{"compound": "[Co(HO₂)(OH)(H₂O)₄] dissolved in water", "system": "octahedral, quartet, ligand bound by 1 O, protonated at O; ligand, in any protonation state: peroxide", "method": "ωB97M-V/SMD//B3LYP-D4 with no outer waters", "Wiberg bond index between Co and the ligand O atom": 0.31, "Wiberg bond order of the Co–hydroxide bond": 0.26, "minimum Co–water Wiberg bond order": 0.11, "largest Co–water Wiberg bond order": 0.14}
{"compound": "aqueous [Co(H2O2)(O2)(H2O)4]⁺", "system": "octahedral, quintet, ligand bound by 1 O and 1 OH, protonated at O and coordinated O; ligand, in any protonation state: peroxide", "method": "ωB97M-V/SMD//B3LYP-D4 with no outer waters", "remark": "a ligand is largely a radical, so the oxidation state is only formal", "Wiberg bond index between Co and the ligand O atom": 0.22, "Wiberg bond order from Co to the ligand's OH": 0.16, "minimum Co–water Wiberg bond order": 0.14, "largest Co–water Wiberg bond order": 0.17}
{"compound": "[Co(H₂PO₂)(H₂O)₅]⁺(aq)", "system": "octahedral, quartet, ligand bound by 1 O; ligand, in any protonation state: hypophosphite", "method": "ωB97M-V/SMD//B3LYP-D4 with no outer waters", "Wiberg bond index between Co and the ligand O atom": 0.21, "minimum Co–water Wiberg bond order": 0.15, "largest Co–water Wiberg bond order": 0.16}
{"compound": "aqueous [Co(HO2)(H2O)5]²⁺", "system": "octahedral, quintet, ligand bound by 1 O, protonated at O; ligand, in any protonation state: peroxide", "method": "ωB97M-V/SMD//B3LYP-D4 with no outer waters", "remark": "a ligand is largely a radical, so the oxidation state is only formal", "Wiberg bond index between Co and the ligand O atom": 0.17, "minimum Co–water Wiberg bond order": 0.14, "largest Co–water Wiberg bond order": 0.18}
{"compound": "aqueous [Co(H3SiO4)(H2O)5]²⁺", "system": "octahedral, singlet, ligand bound by 1 O, protonated at O ×3; ligand, in any protonation state: silicate", "method": "ωB97M-V/SMD//B3LYP-D4 with no outer waters", "Wiberg bond index between Co and the ligand O atom": 0.49, "minimum Co–water Wiberg bond order": 0.28, "largest Co–water Wiberg bond order": 0.36}
{"compound": "aqueous [Co(CO3)(H2O)4]", "system": "distorted octahedral, quartet, ligand bound by 2 O; ligand, in any protonation state: carbonate", "method": "ωB97M-V/SMD//B3LYP-D4 with no outer waters", "Wiberg bond index between Co and the ligand O atom": 0.21, "minimum Co–water Wiberg bond order": 0.14, "largest Co–water Wiberg bond order": 0.15}